Q: What does DFT-HSE06 give for Mg3WN4 (Pmn21) (wavelength: 589)?
A: The refractive index n at 589 nm from the HSE06 band structure is 2.23 and the birefringence at 589 nm from the HSE06 band structure is 0.032.

Q: What does DFT-HSE06 give for alpha-TeO$_2$ (P4$_1$2$_1$2) (wavelength: 589)?
A: The refractive index n at 589 nm from the HSE06 band structure is 2.22 and the birefringence at 589 nm from the HSE06 band structure is 0.105.